DFT results

According to r²SCAN, Zn$_{10}$LaBa [Pmmm] has a Bader partial charge averaged over Ba sites of 1.11 e, a Bader partial charge averaged over La sites of 1.40 e and a Bader partial charge averaged over Zn sites of -0.25 e.

According to r²SCAN, Ir$_{2}$Cs$_{3}$O$_{6}$ [R-3] has a Bader partial charge averaged over Cs sites of 0.87 e, a Bader partial charge averaged over Ir sites of 1.77 e and a Bader partial charge averaged over O sites of -1.03 e.